DFT results

Within r2SCAN, the (11-20) facet of nickel cobalt silicide (NiCo2Si6) (space group P-3m1) (5.6 Å thin film) is found to have a surface energy of 1.86 J/m2.

The (010) facet of lithium gallium aluminum oxide (Li3Ga2AlO6) (space group C2/m) (4.3 Å thin film) was studied in PBEsol, where its surface energy equals 1.78 J/m2.

Within PBE, GaAl4P3Sb2(11-20) surface (space group R3m) (4.1 Å thin film) (remark: doubtful: it includes the strain energy of another functional's geometry) is found to have a surface energy of 0.47 J/m2.

Within r2SCAN, the (11-20) surface of HfSe (space group P-6m2) (8.7 Å film) is found to have a surface energy of 1.59 J/m2.

3C-aluminum nitride(110) surface (10.8 Å thin film) was studied in PBE (remark: doubtful: it includes the strain energy of another functional's geometry), where its surface energy equals 2.31 J/m2.

Within PET-OMat-S (machine-learned potential), the (110) surface of chalcopyrite CuGaSe2 (space group I-42d) (10.0 Å film) is found to have a surface energy of 0.32 J/m2.

The (11-20) surface of Na2TaNbO6 (space group R-3) (5.5 Å film) was studied in PBE (remark: doubtful: it includes the strain energy of another functional's geometry), where its surface energy equals 0.72 J/m2.

Within PBEsol, the (11-20) surface of TiS (space group P-6m2) (6.4 Å film) is found to have a surface energy of 1.93 J/m2.

Cd3SeTe2(11-20) surface (space group P3m1) (9.2 Å thin film) was studied in PET-MAD-S 1.6 (machine-learned potential), where its surface energy equals 0.28 J/m2.

Within PBEsol, the (010) facet of palladium gold indium antimonide (PdAuIn4Sb4) (space group C222) (17.7 Å thin film) is found to have a surface energy of 0.41 J/m2.

Within PBEsol, the (100) facet of NbNiAl2 intermetallic (space group I-4m2) (3.8 Å thin film) is found to have a surface energy of 1.90 J/m2.

aluminum niobate(010) surface (space group Pnc2) (11.5 Å thin film) was studied in PBEsol, where its surface energy equals 1.88 J/m2.

Within PBEsol, the (001) facet of titanium niobium nitride (Ti2NbN3) (space group I4/mmm) (12.9 Å thin film) (remark: doubtful: it includes the strain energy of another functional's geometry) is found to have a surface energy of 1.70 J/m2.

The (110) surface of VMoNi4 (space group C2/m) (9.8 Å film) was studied in LDA (remark: doubtful: it includes the strain energy of another functional's geometry), where its surface energy equals 3.39 J/m2.

The (11-20) facet of indium aluminum phosphide (InAl4P5) (space group R3m) (3.9 Å thin film) was studied in PET-OMAD-S+D3(BJ) (machine-learned potential), where its surface energy equals 1.02 J/m2.

NiAs-type chromium monotelluride(11-20) surface (8.1 Å thin film) was studied in PBEsol, where its surface energy equals 0.66 J/m2.